compound  system  theory  remark  transition-state level on the energy profile, with the gas-phase reactant as zero [eV]
the reaction CH3CH2OH* → CH3CHOH* + H* on Mo(110) precovered with 1.1 PhMe per nm²  1.75 nm² cell  RPBE//rev-vdW-DF2  any barrier to entering the layer is left out  0.75
N2H4* → NH2NH* + H* on Cp-precovered Rh(211) (1.7 Cp/nm²)  supercell area of 1.78 nm²  r2SCAN+rVV10//rev-vdW-DF2  the same calculation in rev-vdW-DF2 missed its lab check on clean surfaces' barriers; the search may have missed a lower arrangement of the layer; any barrier to entering the layer is left out; the slab's lower magnetic state isn't used  -0.98